At the r²SCAN+rVV10 level, monoclinic thorium iridium iodide (Th2IrI2) (space group C2/m, no. 12) shows an absorption of a small sphere in water (400 to 700 nm) of 7.9 μm²/μm³ and an absorption of a small sphere in water (700 to 1350 nm) of 9.1 μm²/μm³. At the r2SCAN level, trigonal scandium niobium tin carbide (ScNb3Sn2C2) (space group P3m1, no. 156) shows an absorption of a small sphere in water (400 to 700 nm) of 14 μm²/μm³ and an absorption of a small sphere in water (700 to 1350 nm) of 5.6 μm²/μm³. At the r2SCAN level, Ca2MgZn4In3 (space group P-4m2) shows an absorption of a small sphere in water (400 to 700 nm) of 16 μm²/μm³ and an absorption of a small sphere in water (700 to 1350 nm) of 7.0 μm²/μm³. At the r2SCAN level, tetragonal cerium gallium chloride (Ce3Ga4Cl) (space group I4/mcm, no. 140) shows an absorption of a small sphere in water (400 to 700 nm) of 16 μm²/μm³ and an absorption of a small sphere in water (700 to 1350 nm) of 5.0 μm²/μm³. According to r2SCAN, tetragonal intermetallic CrRhIr (space group I4mm, no. 107) has an absorption of a small sphere in water (400 to 700 nm) of 8.2 μm²/μm³ and an absorption of a small sphere in water (700 to 1350 nm) of 2.4 μm²/μm³. At the r2SCAN level, cubic intermetallic CaAcMg2 (space group Fm-3m, no. 225) shows an absorption of a small sphere in water (400 to 700 nm) of 21 μm²/μm³ and an absorption of a small sphere in water (700 to 1350 nm) of 7.4 μm²/μm³. According to r2SCAN, monoclinic intermetallic WMo2Al8 (space group C2/m, no. 12) has an absorption of a small sphere in water (400 to 700 nm) of 6.0 μm²/μm³ and an absorption of a small sphere in water (700 to 1350 nm) of 1.7 μm²/μm³. According to r2SCAN, orthorhombic intermetallic Pd3CuGa2 (space group Ibam, no. 72) has an absorption of a small sphere in water (400 to 700 nm) of 17 μm²/μm³ and an absorption of a small sphere in water (700 to 1350 nm) of 6.1 μm²/μm³.